Calculations on Be2Ge2PSbAs2 (space group C2) with DFT (r2SCAN) yield a volume per atom of 20.5 Å3/atom.
With DFT (PBEsol), we obtain for Ru5Ni3 (space group P3m1) a volume per atom of 12.4 Å3/atom.
With DFT (PBEsol), we obtain for Sc4GeS3 (space group I4/mmm) a volume per atom of 17.9 Å3/atom.
Calculations on silver astatide (space group F-43m) with r2SCAN+D3(BJ) yield a volume per atom of 37.7 Å3/atom.